DFT results

compound & case & functional & remark & electric quadrupole coupling constant C_Q of the O-17 nucleus [MHz] \\
\hline
non-crystalline InGaZnO4 & O atom (bonded to 3 In and 1 Ga at 2.02 to 2.29 Å), quenched structure 4, no defects & LAK on r2SCAN geometries & such values missed their lab check; a learned potential made the glass & -1.18 \\